At the DFT (r2SCAN) level, the (201) surface of Zr5Se (space group C2/m) shows an electron work function of 3.5 eV. At the r²SCAN+rVV10 level, a (100)-oriented surface of Fe₃Ni₂N (space group P4₁32) shows an electron work function of 4.5 eV. According to DFT (r2SCAN), a (112̄2)-oriented surface of AlB2-type BaGa₂ (space group P6/mmm) has an electron work function of 3.0 eV. At the DFT (r2SCAN) level, a (201̄)-oriented surface of Sc₅Ge₂ (space group C2/c) shows an electron work function of 3.5 eV. At the r²SCAN+rVV10 level, the (10-12) surface of SrCuBi (space group P63/mmc) shows an electron work function of 3.5 eV. At the r²SCAN+rVV10 level, a (111)-oriented surface of KAg₂Te₂ (space group P2₁/m) shows an electron work function of 4.7 eV. At the DFT (r2SCAN) level, a (103)-oriented surface of HoNi₂Al₅ (space group Immm) (spin polarisation off) shows an electron work function of 4.3 eV. According to DFT (r2SCAN), a (001)-oriented surface of MoPt2-type VPt₂ has an electron work function of 5.1 eV.